Calculated properties

Calculations on acetic acid adsorbed on amorphous HfO2 surface bearing 6.7 OH groups per nm² (1.19 nm² periodic slab model) with ωB97M-V//r2SCAN+rVV10 (remark: not checked against measurements; one patch of a glass that a learned potential made) yield a molecular ΔE_ads (negative for binding) of -1.31 eV.